Calculations on ScPt6Al [P4/mmm] with r²SCAN yield a reflectance (λ = 450 nm) of 64 %, a reflectance (λ = 550 nm) of 55 %, a reflectance (λ = 633 nm) of 56 % and a reflectance (λ = 650 nm) of 55 %.

With r²SCAN, we obtain for Au4 Ge3 Sn1 Sr2 [P4̄m2] a reflectance (λ = 450 nm) of 47 %, a reflectance (λ = 550 nm) of 45 %, a reflectance (λ = 633 nm) of 52 % and a reflectance (λ = 650 nm) of 54 %.

Calculations on Pd6Cu2Sn [C2/m] with r²SCAN yield a reflectance (λ = 450 nm) of 59 %, a reflectance (λ = 550 nm) of 65 %, a reflectance (λ = 633 nm) of 67 % and a reflectance (λ = 650 nm) of 67 %.

With r²SCAN, we obtain for Cu1 La1 Si1 [I4₁md] a reflectance (λ = 450 nm) of 42 %, a reflectance (λ = 550 nm) of 45 %, a reflectance (λ = 633 nm) of 45 % and a reflectance (λ = 650 nm) of 45 %.

With r²SCAN, we obtain for Ca3Pt7B2 [R-3m] a reflectance (λ = 450 nm) of 51 %, a reflectance (λ = 550 nm) of 60 %, a reflectance (λ = 633 nm) of 63 % and a reflectance (λ = 650 nm) of 64 %.

With r2SCAN+rVV10, we obtain for Bi1 Sb1 [R3m] a reflectance (λ = 450 nm) of 80 %, a reflectance (λ = 550 nm) of 78 %, a reflectance (λ = 633 nm) of 74 % and a reflectance (λ = 650 nm) of 73 %.

Calculations on SrCa3GeSi3 [Pmm2] with r²SCAN yield a reflectance (λ = 450 nm) of 42 %, a reflectance (λ = 550 nm) of 40 %, a reflectance (λ = 633 nm) of 35 % and a reflectance (λ = 650 nm) of 34 %.

Calculations on Pd12 Sn3 Y1 [P4/mmm] with r²SCAN yield a reflectance (λ = 450 nm) of 57 %, a reflectance (λ = 550 nm) of 66 %, a reflectance (λ = 633 nm) of 63 % and a reflectance (λ = 650 nm) of 63 %.

With r²SCAN, we obtain for Au1 Sb2 Ti6 [P6̄2m] a reflectance (λ = 450 nm) of 51 %, a reflectance (λ = 550 nm) of 49 %, a reflectance (λ = 633 nm) of 56 % and a reflectance (λ = 650 nm) of 57 %.

With r²SCAN, we obtain for Mg1 Y1 Zr1 [Pmmn] a reflectance (λ = 450 nm) of 61 %, a reflectance (λ = 550 nm) of 65 %, a reflectance (λ = 633 nm) of 65 % and a reflectance (λ = 650 nm) of 65 %.

With r²SCAN, we obtain for Fe5 V1 [P4/mmm] a reflectance (λ = 450 nm) of 53 %, a reflectance (λ = 550 nm) of 52 %, a reflectance (λ = 633 nm) of 56 % and a reflectance (λ = 650 nm) of 57 %.

Calculations on Ga1 La2 N1 Y1 [P4/mmm] with r²SCAN yield a reflectance (λ = 450 nm) of 46 %, a reflectance (λ = 550 nm) of 53 %, a reflectance (λ = 633 nm) of 54 % and a reflectance (λ = 650 nm) of 55 %.

Calculations on Ge2 Sb2 Ti5 [Cmce] with r²SCAN yield a reflectance (λ = 450 nm) of 44 %, a reflectance (λ = 550 nm) of 42 %, a reflectance (λ = 633 nm) of 44 % and a reflectance (λ = 650 nm) of 45 %.

With r²SCAN, we obtain for Ga4 Rh1 Sr1 [Cmcm] a reflectance (λ = 450 nm) of 61 %, a reflectance (λ = 550 nm) of 66 %, a reflectance (λ = 633 nm) of 69 % and a reflectance (λ = 650 nm) of 69 %.

Calculations on Ag2 Al3 [P1] with r²SCAN yield a reflectance (λ = 450 nm) of 74 %, a reflectance (λ = 550 nm) of 75 %, a reflectance (λ = 633 nm) of 78 % and a reflectance (λ = 650 nm) of 79 %.

Calculations on Ca4PdAg3 [P4/mmm] with r²SCAN yield a reflectance (λ = 450 nm) of 52 %, a reflectance (λ = 550 nm) of 70 %, a reflectance (λ = 633 nm) of 72 % and a reflectance (λ = 650 nm) of 73 %.

With r²SCAN, we obtain for LaPt2B2C [I4/mmm] a reflectance (λ = 450 nm) of 38 %, a reflectance (λ = 550 nm) of 43 %, a reflectance (λ = 633 nm) of 44 % and a reflectance (λ = 650 nm) of 45 %.

Calculations on Ir2 V2 Y1 [I4/mmm] with r²SCAN yield a reflectance (λ = 450 nm) of 40 %, a reflectance (λ = 550 nm) of 51 %, a reflectance (λ = 633 nm) of 52 % and a reflectance (λ = 650 nm) of 52 %.

Calculations on Mo1 W2 [C2/m] with r²SCAN yield a reflectance (λ = 450 nm) of 53 %, a reflectance (λ = 550 nm) of 56 %, a reflectance (λ = 633 nm) of 57 % and a reflectance (λ = 650 nm) of 57 %.

Calculations on Al1 Si1 W2 [P4mm] with r²SCAN yield a reflectance (λ = 450 nm) of 52 %, a reflectance (λ = 550 nm) of 50 %, a reflectance (λ = 633 nm) of 51 % and a reflectance (λ = 650 nm) of 51 %.

Calculations on Ba2 In1 Zn5 [Cmcm] with r²SCAN yield a reflectance (λ = 450 nm) of 47 %, a reflectance (λ = 550 nm) of 54 %, a reflectance (λ = 633 nm) of 63 % and a reflectance (λ = 650 nm) of 65 %.

Calculations on Sr2Ag5Al3 [Ibam] with r²SCAN yield a reflectance (λ = 450 nm) of 63 %, a reflectance (λ = 550 nm) of 65 %, a reflectance (λ = 633 nm) of 67 % and a reflectance (λ = 650 nm) of 68 %.

Calculations on CaYPd4Ge2 [P-6m2] with r²SCAN yield a reflectance (λ = 450 nm) of 31 %, a reflectance (λ = 550 nm) of 37 %, a reflectance (λ = 633 nm) of 58 % and a reflectance (λ = 650 nm) of 59 %.

Calculations on Ga1 Ti5 Zn2 [I4/mmm] with r²SCAN yield a reflectance (λ = 450 nm) of 50 %, a reflectance (λ = 550 nm) of 54 %, a reflectance (λ = 633 nm) of 56 % and a reflectance (λ = 650 nm) of 56 %.

With r²SCAN, we obtain for Ca2Ir12Si7 [P-6] a reflectance (λ = 450 nm) of 48 %, a reflectance (λ = 550 nm) of 51 %, a reflectance (λ = 633 nm) of 51 % and a reflectance (λ = 650 nm) of 52 %.

Calculations on Y3Ag2Ga [P-3m1] with r²SCAN yield a reflectance (λ = 450 nm) of 42 %, a reflectance (λ = 550 nm) of 45 %, a reflectance (λ = 633 nm) of 47 % and a reflectance (λ = 650 nm) of 48 %.

Calculations on Au2 Ba2 Sn3 [Cmcm] with r²SCAN yield a reflectance (λ = 450 nm) of 49 %, a reflectance (λ = 550 nm) of 55 %, a reflectance (λ = 633 nm) of 51 % and a reflectance (λ = 650 nm) of 50 %.

Calculations on Au2 Cu5 Pd2 [C2/m] with r²SCAN yield a reflectance (λ = 450 nm) of 57 %, a reflectance (λ = 550 nm) of 62 %, a reflectance (λ = 633 nm) of 65 % and a reflectance (λ = 650 nm) of 66 %.

With r²SCAN, we obtain for La3Ni2 [R-3c] a reflectance (λ = 450 nm) of 57 %, a reflectance (λ = 550 nm) of 55 %, a reflectance (λ = 633 nm) of 58 % and a reflectance (λ = 650 nm) of 58 %.

Calculations on Co1 Fe1 Hf1 Ta1 [F4̄3m] with r²SCAN yield a reflectance (λ = 450 nm) of 50 %, a reflectance (λ = 550 nm) of 51 %, a reflectance (λ = 633 nm) of 52 % and a reflectance (λ = 650 nm) of 52 %.

Calculations on BaAu2SiTe4 [I-42m] with r2SCAN+rVV10 yield a reflectance (λ = 450 nm) of 37 %, a reflectance (λ = 550 nm) of 40 %, a reflectance (λ = 633 nm) of 41 % and a reflectance (λ = 650 nm) of 40 %.

With r²SCAN, we obtain for Ge2 In1 Ni3 [P6/mmm] a reflectance (λ = 450 nm) of 35 %, a reflectance (λ = 550 nm) of 57 %, a reflectance (λ = 633 nm) of 62 % and a reflectance (λ = 650 nm) of 62 %.